Calculated properties

A Ga-for-Si substitution (site 2 of 2) in 4H-SiC (1 in 16) was studied in PBE+D3(BJ), where its computed widest DOS gap near the Fermi level EF equals 2.145 eV and its computed ε(lowest unoccupied) − ε(highest occupied) equals 0.000 eV. Experimentally, undoped SiC (4H, P63mc) has a band gap of 3.27 eV. A Fe-for-Sn substitution in SnSeO4 in #62 (1 in 4) was studied in HSEsol (remark: doubtful), where its computed widest DOS gap near the Fermi level EF equals 2.814 eV.